Calculated properties

1. RbK5P2 (space group P3m1), (11-20) surface, 5.7 Å film: HISS electron affinity 1.6 eV
2. eulytine (Bi4Si3O12), Zn_Bi center, sublattice concentration 1/8: DFT-HSE06 (remark: doubtful: it includes the strain energy of another functional's geometry) substitution energy 2.6 eV
3. ordered HfS1.5Te0.5 (space group #12): HSE06+D3 mean spacing of the layers 6.301 Å
4. SrCu2SiS4 (space group I-42m): r2SCAN+SOC hole mass (harmonic mean over directions) 0.765 m_e
5. Fe3 Hf2 Sn1 (10-10) (space group #194), 13.1 Å slab: DFT-PBEsol largest spin moment on one atom 2.310 μB
6. Co1 Sn1 Ti1 (10-10) (space group #194), 11.4 Å slab: DFT-HSE06 work function 4.8 eV
7. Ag1 La2 Ni1 (space group #11), neutral Ag_La center (next to 3 Ag and 4 Ni), periodic cell with 32 atoms: r2SCAN+SOC density of states within about 0.4 eV of the Fermi level 0.805 states/eV per atom
8. Cu3Au-type MnNi3, Si_Ni center, sublattice concentration 1/24: DFT-r2SCAN lattice constant a 3.548 Å, mean distance from the doped site to its 12 nearest neighbours 2.508 Å, change in volume per atom -0.002 %
9. Mg2Cd4S5Te (space group Cm): DFT-HSE06 volume 26 Å³/atom
10. Mg1 Sb1 Zr1 (space group #139): r2SCAN+SOC (remark: doubtful: it includes the strain energy of another functional's geometry) formation energy -0.6 eV/atom
11. Cu1 Sb1 Se1 (space group #198), Mn_Cu center, 25% Mn doping: PBEsol+DMFT largest lasting moment of a d shell in the paramagnet 2.406 μB, largest instantaneous moment of a d shell 2.849 μB
12. ordered Mg0.2Zn0.8Se (100) (space group #82), 18.0 Å slab: PET-OMat-S (machine-learned potential) surface energy 0.6 J/m2
13. Li2Y2I5Br3 (space group Cm): rev-vdW-DF2 volume 34 Å³/atom
14. Re1 S4 Sn1 (space group #8): vdW-DF (remark: doubtful: the cells may differ in a second way, such as a distortion that only some of them made, so their differences needn't come from the stated change) volume 23 Å³/atom
15. Hf1 O6 Pb2 Ru1 (space group #87), neutral v_O center (site 2 of 2), periodic cell with 30 atoms: DFT-PBEsol density of states within about 0.4 eV of the Fermi level 0.365 states/eV per atom, spin polarisation near the Fermi level -62.39 %, net spin moment of the cell 6 μB, largest spin moment on one atom 1.358 μB
16. As4 Rh6 Sc1 (space group #187): HSE03 density of states within about 0.4 eV of the Fermi level 0.435 states/eV per atom
17. S1 Sc6 Te4 (space group #12): DFT-PBEsol formation energy -1.2 eV/atom
18. Al3 Pt1 Ti2 (10-10) (space group #194), 8.9 Å slab: DFT-r2SCAN net magnetic moment 0.4 μB/atom
19. ordered KIrTe1.5Se0.5 (space group #8): DFT-HSE06 computed band gap 1.7 eV
20. Fe3 Si1 (space group #123), neutral v_Si center, periodic cell with 32 atoms: optPBE-vdW density of states within about 0.4 eV of the Fermi level 0.984 states/eV per atom, spin polarisation near the Fermi level 10.12 %, net spin moment of the cell 29.81 μB, largest spin moment on one atom 2.266 μB
21. Br2 Cd1 Cl2 K1 Rb1 (space group #63): PET-OMAD-S+D3(BJ) (machine-learned potential) volume 30 Å³/atom
22. HfTi4C2N3 (space group C2/m), (001) surface, 4.8 Å film: DFT-PBEsol surface energy 2.8 J/m2
23. ordered Cs0.5Rb0.5Hg (space group #2): DFT-HSE06 formation energy -0.2 eV/atom
24. Au1 Ba2 S3 (space group #12), As_Au center, sublattice concentration 1/5: WC (remark: doubtful: it includes the strain energy of another functional's geometry) substitution energy 0.2 eV